{"formula": "Mg2CdO3", "sg": "Immm, #71", "case": "(010) slab, 6.7-Å-thick slab", "xc": "PBE0@PBE", "electron affinity [eV]": 2.68}